Calculated properties

AuAl (P-6m2) by HSE12s → electronic density of states near the Fermi level (within about 0.4 eV) 0.243 states/eV per atom
Sc6OsTe2 (P-62m), Br_Te, substituted fraction x = 1/6 by GGA-PBEsol → electronic density of states near the Fermi level (within about 0.4 eV) 0.939 states/eV per atom
CrB-type ScSi (Cmcm) by r²SCAN → electronic density of states near the Fermi level (within about 0.4 eV) 0.486 states/eV per atom
CaRh2Ge2 (P4/nmm), V_Rh^{×} (5-fold site), 30-atom host supercell by r²SCAN → electronic density of states near the Fermi level (within about 0.4 eV) 0.415 states/eV per atom
Sc4BiTe2Se (P2/m), V_Te^{×} (site 1 of 2), 32-atom host supercell by GGA-PBEsol → electronic density of states near the Fermi level (within about 0.4 eV) 0.603 states/eV per atom
LaScPd2 (P4/mmm) by GGA-PBEsol → electronic density of states near the Fermi level (within about 0.4 eV) 0.861 states/eV per atom
ZrS (P4/nmm) by LAK → electronic density of states near the Fermi level (within about 0.4 eV) 0.587 states/eV per atom
2H-TaS2 (P63/mmc), Sn substituting for S, 25% Sn by r2SCAN+rVV10 → electronic density of states near the Fermi level (within about 0.4 eV) 0.538 states/eV per atom
MgMnSn4 (Fmmm) by r2SCAN+rVV10 → electronic density of states near the Fermi level (within about 0.4 eV) 0.463 states/eV per atom, highest spin magnetic moment among all atomic sites 3.624 Bohr magnetons
YCu4Ga8 (C2/m) by HISS → electronic density of states near the Fermi level (within about 0.4 eV) 0.219 states/eV per atom
Rh5Pt7 (C2/m) by GGA-PBEsol → electronic density of states near the Fermi level (within about 0.4 eV) 1.565 states/eV per atom
CsCl-type RuSi (Pm-3m), Cu substituting for Si, 1 in 16 by HISS → electronic density of states near the Fermi level (within about 0.4 eV) 0.139 states/eV per atom
ordered TaW0.5Mo0.5C2 (P3m1) by optB88-vdW → electronic density of states near the Fermi level (within about 0.4 eV) 0.493 states/eV per atom
Zr3Ta5C8 (C2/m), V_Ta^{×} (site 1 of 3), 48-atom host supercell by r2SCAN+SOC → electronic density of states near the Fermi level (within about 0.4 eV) 0.247 states/eV per atom
Sc2IrCu (P4/mmm), Ir_Cu^{×}, 32-atom host supercell by HSE06 → electronic density of states near the Fermi level (within about 0.4 eV) 0.430 states/eV per atom
ordered Hf0.25Zr0.25Ti0.5N (P4/mmm), V_N^{×} (next to 4 Hf and 2 Ti), 32-atom host supercell by r²SCAN → electronic density of states near the Fermi level (within about 0.4 eV) 0.429 states/eV per atom
CaAl4 (I4/mmm), Sc_Ca, substituted fraction x = 1/9 by BEEF-vdW → electronic density of states near the Fermi level (within about 0.4 eV) 0.408 states/eV per atom
Sr3Ga2Al2 (C2/m) by HSE06 → electronic density of states near the Fermi level (within about 0.4 eV) 0.432 states/eV per atom
Zr6AlO (R-3), V_O^{×}, 32-atom host supercell by GGA-PBEsol → electronic density of states near the Fermi level (within about 0.4 eV) 0.991 states/eV per atom
Y5SiSe4 (I4/m), neutral Se vacancy, 30-atom cell by HSE06 → electronic density of states near the Fermi level (within about 0.4 eV) 0.365 states/eV per atom
Hf3Ti2W3C4 (P3m1) by r²SCAN → electronic density of states near the Fermi level (within about 0.4 eV) 0.720 states/eV per atom
FrCrN2 (Fd-3m), Mo_Cr, substituted fraction x = 1/8 by r²SCAN → electronic density of states near the Fermi level (within about 0.4 eV) 0.408 states/eV per atom
Sr4MnSnO8 (P4/mmm), Se_O (next to 1 Sn), substituted fraction x = 1/16 by LDA (remark: not the ground state) → electronic density of states near the Fermi level (within about 0.4 eV) 0.221 states/eV per atom, degree of spin polarisation around E_F 86.39 %, net spin magnetic moment per cell 6 Bohr magnetons, highest spin magnetic moment among all atomic sites 2.656 Bohr magnetons
TiNb2Mo5 (I4/mmm) by HSE06 → electronic density of states near the Fermi level (within about 0.4 eV) 0.666 states/eV per atom